DFT results

crystal	symmetry	functional	remark	E$_{form}$ [eV/atom]
monoclinic ordered GaP$_{0.8}$As$_{0.2}$	Cm, No. 8	LDA	doubtful: it includes the strain energy of another functional's geometry	-0.36